With r²SCAN, we obtain for cleavage along a (100) plane doped with W at Mo sites in Mo in Im3̄m (W areal density 2.52 nm⁻², i.e. 1 per 4 in-plane primitive cells, uncharged cell, interlayer spacing 1.58 Å at the cut) (remark: r2SCAN probably overstates the clean faces' magnetism) a rigid decohesion energy at an opening of 0.25 Å of 0.433 J m-2, a rigid decohesion energy at an opening of 0.45 Å of 1.190 J m-2, a rigid decohesion energy at an opening of 0.65 Å of 2.064 J m-2, a rigid decohesion energy at an opening of 0.9 Å of 3.148 J m-2, a rigid decohesion energy at an opening of 1.4 Å of 4.937 J m-2 and a rigid decohesion energy at an opening of 2.2 Å of 6.594 J m-2.